First-principles data

We ran r2SCAN+rVV10 on Ga3AsS3 (space group Pmn21) and found that its lattice thermal conductivity along a at 300 K by the Boltzmann equation in r2SCAN is 18.27 W/(m K), its lattice thermal conductivity along b at 300 K by the Boltzmann equation in r2SCAN is 4.76 W/(m K), its lattice thermal conductivity along c at 300 K by the Boltzmann equation in r2SCAN is 9.09 W/(m K), its free path beyond which half of the heat is carried at 300 K by the Boltzmann equation in r2SCAN is 88.1 nm, its mean lattice thermal conductivity with one isotope of each element at 300 K by the Boltzmann equation in r2SCAN is 10.87 W/(m K) and its share of the heat-carrying phonons' scattering that is by four-phonon collisions at 300 K by the Boltzmann equation in r2SCAN is 12.3 %.
We ran r2SCAN+rVV10 on MgSnAsP (space group I212121) and found that its lattice thermal conductivity along a at 300 K by the Boltzmann equation in r2SCAN is 12.28 W/(m K), its lattice thermal conductivity along b at 300 K by the Boltzmann equation in r2SCAN is 12.83 W/(m K), its lattice thermal conductivity along c at 300 K by the Boltzmann equation in r2SCAN is 13.13 W/(m K), its free path beyond which half of the heat is carried at 300 K by the Boltzmann equation in r2SCAN is 204.4 nm, its mean lattice thermal conductivity with one isotope of each element at 300 K by the Boltzmann equation in r2SCAN is 13.13 W/(m K) and its share of the heat-carrying phonons' scattering that is by four-phonon collisions at 300 K by the Boltzmann equation in r2SCAN is 8.9 %.
When Tm2CdO2Cl4 (space group P-3m1) is calculated with r2SCAN+D4, the lattice thermal conductivity along a at 300 K by the Boltzmann equation in r2SCAN is 10.55 W/(m K), the lattice thermal conductivity along b at 300 K by the Boltzmann equation in r2SCAN is 10.55 W/(m K), the lattice thermal conductivity along c at 300 K by the Boltzmann equation in r2SCAN is 0.46 W/(m K), the share of the heat-carrying phonons' scattering that is by four-phonon collisions at 300 K by the Boltzmann equation in r2SCAN is 7.0 %, the free path beyond which half of the heat is carried at 300 K by the Boltzmann equation in r2SCAN is 31.8 nm and the mean lattice thermal conductivity with one isotope of each element at 300 K by the Boltzmann equation in r2SCAN is 7.24 W/(m K).
When Ca2GeS4 (space group Pnma) is calculated with r2SCAN+rVV10, the lattice thermal conductivity along a at 300 K by the Boltzmann equation in r2SCAN is 2.59 W/(m K), the lattice thermal conductivity along b at 300 K by the Boltzmann equation in r2SCAN is 3.95 W/(m K), the lattice thermal conductivity along c at 300 K by the Boltzmann equation in r2SCAN is 4.98 W/(m K), the free path beyond which half of the heat is carried at 300 K by the Boltzmann equation in r2SCAN is 43.7 nm, the mean lattice thermal conductivity with one isotope of each element at 300 K by the Boltzmann equation in r2SCAN is 3.90 W/(m K) and the share of the heat-carrying phonons' scattering that is by four-phonon collisions at 300 K by the Boltzmann equation in r2SCAN is 7.9 %.